First-principles data

clean Si(100)-p(2×2) with buckled dimers, one impact of a neutral 50 eV Ar atom, incident at 55° from the normal, on a line that passes 1.52 Å from Si 0.7 Å below the top and 1.34 Å from Si 1.4 Å below the top, slab at 0 K | r2SCAN molecular dynamics (remark: one trajectory, not a mean) | largest depth attained by Ar along the inward normal from the uppermost host atom (negative above it): 0.03 Å | minimum projectile–Si separation during the impact: 1.42 Å | maximum recoil energy of any Si target atom: 23.89 eV
α-quartz SiO2(0001) with 9.7 geminal silanols per nm², after 6.3 exchanges per nm² of OH for Cl, one impact of a neutral 50 eV Ar atom, incident along the normal, aimed at a point 0.1 Å from the highest Si atom, on a line that passes 1.97 Å from Cl 2.7 Å above the top and 1.32 Å from H 1.7 Å above the top, slab at 0 K | r2SCAN molecular dynamics (remark: one trajectory, not a mean) | largest depth attained by Ar along the inward normal from the uppermost host atom (negative above it): 0.03 Å | minimum projectile–Cl separation during the impact: 1.65 Å | minimum projectile–H separation during the impact: 1.87 Å | minimum projectile–O separation during the impact: 1.89 Å | minimum projectile–Si separation during the impact: 1.53 Å